Simulation summary

Task: estimate the optB88-vdW//r2SCAN+rVV10 result for the reaction N-[C4H8O]* + Hf(NMe2)4 → N-Hf(NMe2)3* + [C4H8O]NMe2* (Hf(NMe2)4 = tetrakis(dimethylamido)hafnium) at a full inhibitor layer of butanal (bound by butanal → C4H8O*; 0.9 per nm²) on a-Si3N4 with an areal density of 4.3 per nm² for NH2 and 4.3 per nm² for NH (in-plane cell area 1.16 nm²) (remark: not checked against measurements; its edge-sharing tetrahedra may be unusually reactive; one patch of a glass that a learned potential made; the slab has a lower form).
Answer: transition-state energy (relative to the separated reactants) 0.85 eV, activation barrier (from the adsorbed state) 2.13 eV and reaction energy (from the separated reactants to the adsorbed products) -0.54 eV

Q: What does LC-ωPBE-D3(BJ)/SMD//B3LYP-D4 give for the aqueous cleavage of the Si-F bond of Si(OH)2F-F by water (3 further explicit waters, in pure water, associative path) (remark: this method missed its lab check)?
A: The Gibbs energy of the product complex relative to the separated reactants (25 °C) is 18.3 kJ/mol.

Q: What does HSE06 give for the point defect Cr(Ga) in indium gallium zinc oxide (P2/m) (Ga and Zn ordered in rows, charge +2, spin 1/2, about Cs symmetry, nucleus: Zn with 4 O at 1.95 to 2.02 Å, 3.31 Å from the atom with the most spin, mean of 2 alike)?
A: The quadrupole coupling eQVzz/h of ⁶⁷Zn is -7.88 MHz, the field-gradient asymmetry η is 0.66, the net spin on the atom (in its Voronoi cell) is 0.002 electrons, the net s spin on the atom (in its PAW sphere) is 0.001 electrons and the net p spin on the atom (in its PAW sphere) is 0.001 electrons.

Task: estimate the ωB97M-V//ωB97X-D3(BJ) result for the gas-phase dissociative electron attachment e⁻ + SiMe(OH)3 → Si(OH)3 + CH3⁻ (remark: not checked against measurements).
Answer: thermochemical threshold energy at 0 K 4.16 eV

Q: What does r2SCAN+rVV10//rev-vdW-DF2 give for CH3 adsorbed on Ru(0001) already carrying 5.9 I adatoms per square nanometre (slab cell with a surface area of 1.02 nm²) (remark: the same calculation in rev-vdW-DF2 missed its lab check on clean surfaces)?
A: The adsorption energy (negative if bound) is -1.99 eV and the change in adsorption energy from the clean surface (positive if weaker) is 0.47 eV.

Q: What does ωB97M-V//ωB97X-D3(BJ) give for the gas-phase dissociative electron attachment e⁻ + Al(OEt) → Al⁻ + OEt (remark: not checked against measurements; a structure keeps a stray imaginary mode)?
A: The thermochemical threshold energy at 0 K is 4.72 eV.

Task: estimate the transition-state theory on r2SCAN+rVV10 result for the reaction Hf(NMe2)4 → Hf(NMe2)3* + NMe2* (Hf(NMe2)4 = tetrakis(dimethylamido)hafnium) at a full inhibitor layer of CF3COOH (bound by CF3COOH → C2O2F3* + ½ H2; 6.1 per nm²) on clean copper (111) surface (1.48 nm² periodic slab, gas held at 10 Pa) (remark: not checked against measurements; a lower path may exist; from a constrained structure, not a true saddle; the adsorbed precursor is ionized, so this holds only at about one per cell; the final products' energy is unknown; the inhibitors move aside, over an unknown barrier; with estimated vibrations).
Answer: log10 of the net rate per site in s⁻¹, ignoring competing reactions (150 °C) -51.1, log10 of the net rate per site in s⁻¹, ignoring competing reactions (250 °C) -42.4 and log10 of the net rate per site in s⁻¹, ignoring competing reactions (350 °C) -36.4

Task: estimate the LDA result for monoclinic (P21/c) Hf0.5Zr0.5O2 with Gd on 12.5% of the cation sites and compensating vacancies on 3.12% of the O sites (clamped to the polar phase's (001) plane at 0% biaxial strain, in its own lowest orientation, one quasi-random Hf14Zr14Gd4O62 cell) (remark: not checked against measurements; 4f levels left out).
Answer: calculated band gap (counting any defect levels) 3.62 eV

Task: estimate the LAK result for F_O in an amorphous-ZrO2 stack between TiN(001) electrodes carrying 5.2×10¹⁴ additional O per cm² (1.9 Å from the outermost electrode layer at interface 1, site with 1 Ti + 2 Zr nearest neighbours, areal density 8.6×10¹³ cm⁻²) (remark: one site in one model).
Answer: number of Bader electrons that the electrode gains from the defect 0.35 and Bader charge of the F atom -0.81 e

Q: What does r2SCAN give for Si on Hf's site next to interstitial N in monoclinic HfO2 (P21/c) (charge -1, at a 4-fold site of O, C1 symmetry, atom: the defect's N, with 1 O, 1 Si and 2 Hf as neighbours)?
A: The on-site force constant (stiffest axis, with all other atoms held) is 30.0 eV/Å², the on-site force constant (middle axis, with all other atoms held) is 26.4 eV/Å² and the on-site force constant (softest axis, with all other atoms held) is 6.70 eV/Å².

Q: What does PBEsol give for the band of the Ge-H stretch of GeH bonded to three Si (one mode per cell) at the reacting site before the step Cl* + H* → HCl(g) (at two bonded surface atoms (Si-Cl and Ge-H)) on otherwise H-terminated Si(110) (1.3 nm² per periodic cell) (remark: not checked against measurements)?
A: The infrared intensity (per cell, field normal to the surface) is 10 km/mol.

Q: What does PBEsol give for wurtzite-type AlN with gallium substituted on 16.7% of the cation sites (zero stress, single Al40Ga8N48 SQS, lowest-energy unconstrained switching path found, 48 f.u. reversed) (remark: not checked against measurements)?
A: The switching barrier is 94.3 meV per formula unit.